Calculated properties

With r2SCAN + SOC, we obtain for C12H13Cl3N4O (P-1) a valence spin splitting of 0.00 meV, a valence spin splitting coefficient α of 0.00 eV Å, a conduction spin splitting of 0.00 meV and a conduction spin splitting coefficient α of 0.00 eV Å.

Calculations on TiAcKS4 (P2_1/m, no. 11) with r2SCAN + SOC yield a valence spin splitting of 0.00 meV, a valence spin splitting coefficient α of 0.00 eV Å, a conduction spin splitting of 0.00 meV and a conduction spin splitting coefficient α of 0.00 eV Å.